Calculated properties

pristine W(110), reaction Mo(cht)(CO)3 → Mo(cht)(CO)2* + CO* (Mo(cht)(CO)3 = tricarbonyl(cycloheptatriene)molybdenum) at a full inhibitor layer of 3-hexyne (bound by hexyne → C6H9* + ½ H2; 3.4 per nm²), in-plane cell area 1.48 nm², pressure of the gas 10 Pa by transition-state theory on rev-vdW-DF2//r2SCAN+rVV10 (remark: not checked against measurements; a product has no bond to the surface, and might desorb; an unconfirmed saddle; the product can fall back, so it assumes a further step that takes 1 s; with estimated vibrations) -> log₁₀ of the net reaction rate per surface site (s⁻¹) at 150 °C, side reactions ignored -29.9, log₁₀ of the net reaction rate per surface site (s⁻¹) at 250 °C, side reactions ignored -27.7, log₁₀ of the net reaction rate per surface site (s⁻¹) at 350 °C, side reactions ignored -26.2
bare Ru(0001), reaction [C5HF6O2]* + Ru(EtCp)2 → EtCp* + [C5HF6O2]Ru(EtCp)* (Ru(EtCp)2 = bis(ethylcyclopentadienyl)ruthenium) at a full inhibitor layer of hexafluoroacetylacetone (enol) (bound by Hhfac → C5HO2F6* + ½ H2; 2.5 per nm²), 1.57 nm² cell, gas at 10 Pa by transition-state theory on rev-vdW-DF2//r2SCAN+rVV10 (remark: not checked against measurements; from a constrained structure, not a true saddle; its electronic state is in doubt; the final products' energy is unknown; with estimated vibrations) -> log₁₀ of the net reaction rate per surface site (s⁻¹) at 150 °C, side reactions ignored -68.8, log₁₀ of the net reaction rate per surface site (s⁻¹) at 250 °C, side reactions ignored -56.0, log₁₀ of the net reaction rate per surface site (s⁻¹) at 350 °C, side reactions ignored -47.2
Si(100)-2×1:Cl, with a single Cl on every dimer atom, reaction SiH3Me → SiH2Me* + H* (opening one of the surface's Si-Si bonds; SiH3Me = methylsilane), in-plane cell area 1.18 nm², pressure of the gas 10 Pa by transition-state theory on r2SCAN+rVV10 (remark: this method missed its lab check on sticking probabilities; a higher saddle may lie on the way; the product can fall back, so it assumes a further step that takes 1 s; with estimated vibrations) -> log₁₀ of the net reaction rate per surface site (s⁻¹) at 150 °C, side reactions ignored -23.4, log₁₀ of the net reaction rate per surface site (s⁻¹) at 250 °C, side reactions ignored -20.2, log₁₀ of the net reaction rate per surface site (s⁻¹) at 350 °C, side reactions ignored -19.0, log₁₀ of the net reaction rate per surface site (s⁻¹) at 450 °C, side reactions ignored -18.1
amorphous Al₂O₃ with 7.2×10¹⁴ OH/cm², reaction O-H* + MoOCl4 → O-MoOCl3* + HCl at a full inhibitor layer of bis(dimethylamino)dimethylsilane (bound by SiMe2(NMe2)2 + H* → SiC4H12N* + C2H7N; 1.8 per nm²), in-plane cell area 1.11 nm², pressure of the gas 10 Pa by transition-state theory on HSE06-D3(BJ)//r2SCAN+rVV10 (remark: not checked against measurements; from a constrained structure, not a true saddle; its electronic state is in doubt; one patch of a glass that a learned potential made; the products lie above the transition state; the slab has a lower form; with estimated vibrations) -> log₁₀ of the net reaction rate per surface site (s⁻¹) at 250 °C, side reactions ignored 4.2, log₁₀ of the net reaction rate per surface site (s⁻¹) at 400 °C, side reactions ignored 4.1, log₁₀ of the net reaction rate per surface site (s⁻¹) at 550 °C, side reactions ignored 4.0
methyl-functionalized amorphous SiO₂ (model of SiOCH) with 2.8 Si-CH₃/nm² and 1.4 OH/nm², reaction O-H* + HfCp2Me2 → O-Hf(C5H5)2Me* + CH4 (HfCp2Me2 = bis(cyclopentadienyl)dimethylhafnium), in-plane cell area 1.45 nm², pressure of the gas 10 Pa by transition-state theory on optB88-vdW//r2SCAN+rVV10 (remark: r2SCAN+rVV10 missed its lab check on sticking probabilities; one patch of a glass that a learned potential made; the slab may have a lower form) -> log₁₀ of the net reaction rate per surface site (s⁻¹) at 150 °C, side reactions ignored 2.8, log₁₀ of the net reaction rate per surface site (s⁻¹) at 250 °C, side reactions ignored 1.7, log₁₀ of the net reaction rate per surface site (s⁻¹) at 350 °C, side reactions ignored 1.0, log₁₀ of the net reaction rate per surface site (s⁻¹) at 450 °C, side reactions ignored 0.4
amorphous HfO₂ with 6.7×10¹⁴ OH/cm², reaction O-H* + Hf(NMe2)4 → O-Hf(NMe2)3* + HNMe2 (Hf(NMe2)4 = tetrakis(dimethylamido)hafnium) at a full inhibitor layer of methanethiol (bound by MeSH + OH* → CH3S* + H2O; 3.3 per nm²), in-plane cell area 1.19 nm², pressure of the gas 10 Pa by transition-state theory on ωB97M-V//r2SCAN+rVV10 (remark: not checked against measurements; from a constrained structure, not a true saddle; one patch of a glass that a learned potential made; with estimated vibrations) -> log₁₀ of the net reaction rate per surface site (s⁻¹) at 150 °C, side reactions ignored 4.1, log₁₀ of the net reaction rate per surface site (s⁻¹) at 250 °C, side reactions ignored 4.1, log₁₀ of the net reaction rate per surface site (s⁻¹) at 350 °C, side reactions ignored 4.0
bare TiN(100), reaction RuO4 → RuO3* + O* at a full inhibitor layer of CF3COOH (bound by CF3COOH → C2O2F3* + ½ H2; 5.6 per nm²), less one molecule per cell,, 1.78 nm² cell, gas at 10 Pa by transition-state theory on rev-vdW-DF2//r2SCAN+rVV10 (remark: not checked against measurements; the product can fall back, so it assumes a further step that takes 1 s; with estimated vibrations) -> log₁₀ of the net reaction rate per surface site (s⁻¹) at 150 °C, side reactions ignored -8.8, log₁₀ of the net reaction rate per surface site (s⁻¹) at 250 °C, side reactions ignored -7.0, log₁₀ of the net reaction rate per surface site (s⁻¹) at 350 °C, side reactions ignored -5.7
bare Mo(110), reaction [C4H9S]* + GaCl3 → Cl* + [C4H9S]GaCl2* at a full inhibitor layer of butanethiol (bound by BuSH → C4H9S* + ½ H2; 5.9 per nm²), less one molecule per cell,, 1.54 nm² cell, gas at 10 Pa by transition-state theory on rev-vdW-DF2//r2SCAN+rVV10 (remark: not checked against measurements; from a constrained structure, not a true saddle; other bonds change too; the top may be a constrained point on the way into the layer; with estimated vibrations) -> log₁₀ of the net reaction rate per surface site (s⁻¹) at 150 °C, side reactions ignored -3.9, log₁₀ of the net reaction rate per surface site (s⁻¹) at 250 °C, side reactions ignored -3.2, log₁₀ of the net reaction rate per surface site (s⁻¹) at 350 °C, side reactions ignored -2.7
Mo native oxide, modeled as a-MoO₃ with 4.1 OH/nm², reaction C3H9OSi* + H2 → C3H10OSi + H* at a full inhibitor layer of (dimethylamino)trimethylsilane (bound by SiMe3(NMe2) + H* → SiC3H9* + C2H7N; 2.7 per nm²), in-plane cell area 1.46 nm², pressure of the gas 10 Pa by transition-state theory on HSE06-D3(BJ)//r2SCAN+rVV10 (remark: r2SCAN+rVV10 missed its lab check on layers' densities and losses; a higher saddle may lie on the way; one patch of a glass that a learned potential made; the loss may only thin the layer) -> log₁₀ of the net reaction rate per surface site (s⁻¹) at 150 °C, side reactions ignored -10.3, log₁₀ of the net reaction rate per surface site (s⁻¹) at 250 °C, side reactions ignored -7.8, log₁₀ of the net reaction rate per surface site (s⁻¹) at 350 °C, side reactions ignored -6.2, log₁₀ of the net reaction rate per surface site (s⁻¹) at 450 °C, side reactions ignored -5.0
bare Cu(111), reaction Hf(OiPr)4 → Hf(OiPr)3* + OiPr* (Hf(OiPr)4 = tetraisopropoxohafnium), 1.48 nm² cell, gas at 10 Pa by transition-state theory on optB88-vdW//r2SCAN+rVV10 (remark: r2SCAN+rVV10 missed its lab check on sticking probabilities; the product can fall back, so it assumes a further step that takes 1 s) -> log₁₀ of the net reaction rate per surface site (s⁻¹) at 150 °C, side reactions ignored -3.3, log₁₀ of the net reaction rate per surface site (s⁻¹) at 250 °C, side reactions ignored -2.8, log₁₀ of the net reaction rate per surface site (s⁻¹) at 350 °C, side reactions ignored -4.4, log₁₀ of the net reaction rate per surface site (s⁻¹) at 450 °C, side reactions ignored -5.9
amorphous Si3N4 with 4.3 NH2 and 4.3 NH per nm², reaction [C3H4F3S]* + MoCl5 → Cl* + [C3H4F3S]MoCl4 at a full inhibitor layer of CF3C2H4SH (bound by CF3C2H4SH + NH2* → C3H4SF3* + NH3; 3.4 per nm²), less one molecule per cell,, 1.16 nm² cell, gas at 10 Pa by transition-state theory on r2SCAN+rVV10 (remark: not checked against measurements; its edge-sharing tetrahedra may be unusually reactive; one patch of a glass that a learned potential made; the reference layer relaxed to a lower form; the slab has a lower form; with estimated vibrations) -> log₁₀ of the net reaction rate per surface site (s⁻¹) at 250 °C, side reactions ignored -3.3, log₁₀ of the net reaction rate per surface site (s⁻¹) at 400 °C, side reactions ignored -2.8, log₁₀ of the net reaction rate per surface site (s⁻¹) at 550 °C, side reactions ignored -2.5
Cu₂O(100) with 5.6 bridging OH/nm² (model of native copper oxide), reaction [C2H3O2]* + Ru(EtCp)2 → EtCp* + [C2H3O2]Ru(EtCp)* (Ru(EtCp)2 = bis(ethylcyclopentadienyl)ruthenium) at a full inhibitor layer of acetic acid (bound by AcOH + OH* → C2H3O2* + H2O; 5.6 per nm²), less one molecule per cell,, in-plane cell area 1.43 nm², pressure of the gas 10 Pa by transition-state theory on r2SCAN+rVV10 (remark: not checked against measurements; from a constrained structure, not a true saddle; the constraint may raise the top; the product can fall back, so it assumes a further step that takes 1 s; with estimated vibrations) -> log₁₀ of the net reaction rate per surface site (s⁻¹) at 150 °C, side reactions ignored -36.6, log₁₀ of the net reaction rate per surface site (s⁻¹) at 250 °C, side reactions ignored -32.4, log₁₀ of the net reaction rate per surface site (s⁻¹) at 350 °C, side reactions ignored -29.5
pristine Co(0001), reaction Ru(tmm)(CO)3 → Ru(tmm)(CO)2* + CO* (Ru(tmm)(CO)3 = tricarbonyl(trimethylenemethane)ruthenium) at a full inhibitor layer of butanethiol (bound by BuSH → C4H9S* + ½ H2; 6.1 per nm²), in-plane cell area 1.47 nm², pressure of the gas 10 Pa by transition-state theory on rev-vdW-DF2//r2SCAN+rVV10 (remark: not checked against measurements; from a constrained structure, not a true saddle; other bonds change too; the final products' energy is unknown; the inhibitors move aside, over an unknown barrier; the top may be a constrained point on the way into the layer; with estimated vibrations) -> log₁₀ of the net reaction rate per surface site (s⁻¹) at 150 °C, side reactions ignored -80.3, log₁₀ of the net reaction rate per surface site (s⁻¹) at 250 °C, side reactions ignored -65.2, log₁₀ of the net reaction rate per surface site (s⁻¹) at 350 °C, side reactions ignored -54.9
pristine Pt(111), reaction C5H14NSi* + H2O → SiMe3(NMe2) + OH* at a full inhibitor layer of (dimethylamino)trimethylsilane (bound by SiMe3(NMe2) → SiC5H14N* + ½ H2; 1.8 per nm²), in-plane cell area 1.67 nm², pressure of the gas 10 Pa by transition-state theory on optB88-vdW//r2SCAN+rVV10 (remark: r2SCAN+rVV10 missed its lab check on layers' densities and losses; the loss may only thin the layer) -> log₁₀ of the net reaction rate per surface site (s⁻¹) at 150 °C, side reactions ignored -12.4, log₁₀ of the net reaction rate per surface site (s⁻¹) at 250 °C, side reactions ignored -9.9, log₁₀ of the net reaction rate per surface site (s⁻¹) at 350 °C, side reactions ignored -8.2, log₁₀ of the net reaction rate per surface site (s⁻¹) at 450 °C, side reactions ignored -6.9